First-principles data

With DFT-r2SCAN, we obtain for an O atom (bonded to 2 Ga and 1 Zn; 3.63 Å from the defect) at interstitial H (charge +1; as a hydroxyl; nearest metals Ga at 2.5 Å, Ga at 2.6 Å, Ga at 2.6 Å, Ga at 3.1 Å and Ga at 3.2 Å) in amorphous In-Ga-Zn oxide (In:Ga:Zn = 1:4:1) (remark: such values missed their lab check; a learned potential made the glass) a ¹⁷O NMR quadrupolar coupling parameter C_Q of 5.54 MHz and a quadrupole asymmetry parameter η of 0.51.
With r2SCAN ΔSCF on r2SCAN+rVV10 geometries, we obtain for an F atom (bonded to C; one of 6 alike) of intact adsorbed hexafluoroacetylacetone (enol) on adsorbate-free Al(111) (coverage 0.91 per nm²) (remark: not checked against measurements) an initial-state part of the F 1s shift (relative to F bonded to C in gaseous Hhfac, a mean over 6 such atoms, after adding the adsorbate-free surface's work function) of -0.67 eV.
With r2SCAN+rVV10, we obtain for (2×1) Si(100) with H on every dimer atom, one each, plus 2.5 adsorbed HF per nm² (1.18 nm² cell) (remark: a rebuilt layer, which a real surface needn't reach) an initial mean Bader charge on lifted surface Si with 3 bonds to added F of 0.68 e, an average Bader charge after modification on lifted surface Si bonded to 3 added F of 2.09 e, an average length of the intact Si–Si back bonds before surface modification, for a lifted surface Si that binds 3 added F of 2.408 Å and an avg. d(Si–Si) of intact backbonds after modification (lifted surface Si bound to 3 added F) of 2.326 Å.
Calculations on V_O near the a-HfO₂/a-In₂O₃ interface (5.4 Å into the amorphous HfO2 from interface 1, at a site bonded to 2 Hf, Fermi level at the VBM of amorphous In2O3, against O2 molecules) with DFT-r2SCAN (remark: one site in one model; a nearby site is lower; a lower state of another sort isn't counted; not converged with the cell's size; a lower structure may be missing; not checked against measurements) yield an E_f (q = +2) of 1.06 eV.
With DFT-PBEsol, we obtain for the band of the bend of OH bonded to Hf and Si (one mode per cell) at the reacting site after the step Hf-O-H* + Ti(OMe)4 → Hf-O-Ti(OMe)3* + MeOH (earlier: HfCl4 binds at O-H and loses Cl as HCl, then H2O replaces the grafted group's Cl with OH, releasing HCl (three times)) on α-cristobalite SiO₂(101) surface with 4.9 single silanol groups per nm² (1.6 nm² cell) (remark: not checked against measurements; the product may have lower forms; rough, from few k-points) an infrared band strength per cell, summed over the two in-plane axes of 240 km/mol.
Calculations on Mg at the Σ9 (221)[11̄0] symmetric tilt boundary in face-centred cubic Rh (substituting for Rh, 4.62 solute atoms per nm²) with PBEsol + Landauer transport (remark: the same calculation in r2SCAN missed its lab check on pure metals' clean boundaries; may not be converged) yield an impurity-induced excess boundary resistance (resistance × area) of 0.268 fΩ m², a RA product of 0.675 fΩ m², a R̄ of 60.2 % and a Landauer conductance per unit area of 0.8922 ×10¹⁵ S/m².
Calculations on a H–H defect pair (Hᵢ–Hᵢ) in θ-alumina (space group C2/m) (charge +1, spin 1/2, about C1 symmetry, nucleus: O with 4 Al at 1.82 to 2.00 Å, 2.25 Å from the atom with the most spin) with PBEsol on HSE06 geometries (remark: this charge is never the stable one) yield an a_iso(¹⁷O) of -22.6 MHz, a ¹⁷O dipolar hyperfine coupling T (A∥ = a_iso + 2T) of -5.25 MHz, an electric quadrupole interaction constant eQV_zz/h of O-17 of -0.80 MHz and a Voronoi atomic spin population ρ of 0.031 electrons.
Calculations on gaseous La(allyl)3⁻ (doublet, anion of: tris(allyl)lanthanum) with ωB97X-D3(BJ) yield a net atomic charge of lanthanum in the Hirshfeld scheme of 0.42 e, a least positive Hirshfeld charge on one allyl ligand of -0.50 e, a most positive Hirshfeld charge on one allyl ligand of -0.43 e, an unpaired spin population on lanthanum from Hirshfeld analysis of 0.58, a lowest Hirshfeld spin population on one allyl ligand of 0.08 and a highest Hirshfeld spin population on one allyl ligand of 0.17.
Calculations on the aqueous cleavage of the Si-H bond of Si(SiH3)3-H (a cluster model of silicon) by HF2⁻ (no further explicit waters, etchant at 1 mol/L, associative path) with PBE0-D3(BJ)/SMD//B3LYP-D4 (remark: this method missed its lab check; with so few waters the barrier may be far off) yield an effective activation Gibbs energy at 25 °C (maximum rise above the lowest preceding minimum, reactants included) of 80.6 kJ/mol and a log10 k (Eyring, per bond, k in s⁻¹, 25 °C, 1 M etchant) of -1.3.
With optB88-vdW//rev-vdW-DF2, we obtain for MoO2(acac)2 adsorbed on Mo(321) precovered with 1.2 acac per nm² (1.67 nm² cell, acac: acetylacetonate) (remark: the same calculation in rev-vdW-DF2 missed its lab check on clean surfaces; an adsorbed state may be short-lived) a change in adsorbate binding energy from the clean surface (positive = weakened, negative = strengthened) of 0.86 eV.
Calculations on the reaction O-H* + Ta(NMe2)5 → O-Ta(NMe2)4* + HNMe2 (first ligand exchange) on a-InGaZnO₄ with 6.9 OH/nm² (1.16 nm² cell) with rev-vdW-DF2//r2SCAN+rVV10 (remark: r2SCAN+rVV10 missed its lab check on barriers; a barrierless path may exist; crowded by its periodic images; one patch of a glass that a learned potential made; other bonds change too; the saddle may be that of another motion) yield a ΔE‡_rev (adsorbed products) of 1.34 eV.
Calculations on an O atom (bonded to 2 In and 2 Zn; to 1 In and 2 Zn without the defect; 3.96 Å from the defect) at an O vacancy holding one H (charge +1; as H on metal; the missing O was bonded to 4 In; nearest metals In at 2.0 Å, In at 2.3 Å, In at 2.5 Å, In at 2.9 Å and Zn at 3.4 Å) in amorphous indium-zinc oxide (5:1 In:Zn) with LAK on r2SCAN geometries (remark: such values missed their lab check; a learned potential made the glass) yield a ¹⁷O NMR quadrupolar coupling parameter C_Q of -1.24 MHz.
With DFT-HSE06, we obtain for an Al–Al defect pair (Al_Hf–Al_Hf) in monoclinic hafnium oxide (space group P2₁/c) (in its lowest form at each charge) (remark: its two charges lie on unlike sites or axes; not checked against measurements) a CTL (0/-2) referenced to the valence band edge, cell volume changed hydrostatically by -1.5% of 1.816 eV, a CTL (0/-2) referenced to the valence band edge, cell volume changed hydrostatically by +1.5% of 1.768 eV, a (0/-2) charge transition level above the VBM at -2% biaxial strain in the (001) plane of 1.961 eV, a (0/-2) charge transition level above the VBM at +2% biaxial strain in the (001) plane of 1.685 eV, a thermodynamic transition level ε(0/-2) relative to the valence band maximum, uniaxial stress along [100] giving -1% strain of 1.830 eV and a thermodynamic transition level ε(0/-2) relative to the valence band maximum, uniaxial stress along [100] giving +1% strain of 1.733 eV.
Calculations on Sc on a lattice site (Sc_Re) in Re (rhenium) (space group P6₃/mmc) with RPBE on r2SCAN geometries (remark: not checked against measurements) yield a Sc defect formation energy (reference: elemental bulk Sc) of 1.19 eV.
Calculations on a Ga atom (bonded to 4 O at 1.80 to 1.86 Å) in amorphous Ga-Zn oxide (Ga:Zn = 1:1) (defect-free, quenched sample 6) with DFT-r2SCAN (remark: such values missed their lab check; a learned potential made the glass) yield a ⁷¹Ga NMR quadrupolar coupling parameter C_Q of -10.5 MHz and a quadrupole asymmetry parameter η of 0.62.
With DFT-HSE06, we obtain for Ge on Si's site next to S on C's site in 4H-SiC (space group P63mc) (on the hexagonal site of C and the hexagonal site of Si, net spin 0 μB at charge +2 and 1 μB at charge +1) (remark: the pair isn't bound at some charges) a ΔQ (+2/+1) of 1.30 amu^½ Å and a maximum ionic displacement between the +2 and +1 charge states of 0.20 Å.